First-principles data

WC run on Sc4AsTe4 [I4/m] finished: electronic density of states near the Fermi level (within about 0.4 eV) = 0.426 states/eV per atom
r2SCAN run on La3Al2O7 [I4/mmm], K on the La site (9-fold site), 1 in 12 finished: electronic density of states near the Fermi level (within about 0.4 eV) = 0.085 states/eV per atom
TASK run on TaTe3 [P21/m], isolated sheet, 2 layers finished: workfunction = 4.25 eV
HSE06 run on Y4C2Te [P21/m], neutral Te vacancy, 28-atom cell finished: electronic density of states near the Fermi level (within about 0.4 eV) = 0.428 states/eV per atom